crystal; space group; case; functional; computed band gap E_g [eV]; experimental value
intermetallic Rh₅Zn; P4/mmm; (101) surface plane, 7.8 Å slab; HSE06; 0.00; -
Ti2Ta2Pt4Al3Cu5; Fmm2; -; r2SCAN; 0.00; -
Y3Rh2NiIn3; P-62m; -; HSE06; 0.00; -
iridium gold silicide (Ir₂AuSi₂); I4/mmm; -; PBEsol; 0.00; -
scandium gallium aluminum arsenide (Sc₃Ga₄AlAs₈); Pm; -; HSE06; 1.44; -
intermetallic Pt₂AgZn₂; P4/mbm; -; HSEsol; 0.00; -
intermetallic Ru₃Ir₂Ni; P3m1; (112̄0) surface plane, 5.4 Å slab; PBEsol; 0.00; -
intermetallic Rh₃In; I4/mmm; (100) surface plane, 7.9 Å slab; r2SCAN+SOC; 0.00; -
SeTe; P2₁2₁2₁; (010) surface plane, 13.1 Å slab; HSE06; 0.00; bulk Se0.5Te0.5 (alloy, P3121): optical gap = 0.75 eV (approximate, nominal composition, optical absorption)
Al₄As₅In₃P₂; Cm; -; DD-RSH-CAM; 1.97; -
O₈Pb₂TeU; P2₁/c; (001) surface plane, 11.9 Å slab; TASK; 2.46; -
intermetallic Au₃Ag₂In; Pmmn; (100) surface plane, 7.2 Å slab; HISS; 0.00; -
intermetallic IrRhNi₂Al₄; -; (11-20) film, ~8 Å slab cut parallel to the {110} planes of the cubic parent structure; HSE06; 0.00; -
Sc2AgGa; P4/mmm; (110) surface, 11.7 Å film; HSE06; 0.00; -
FeIr5; Cm; (010) surface, 4.1 Å film; HSE12s; 0.00; -
Ag2PdO2; Immm; -; LAK; 0.43; -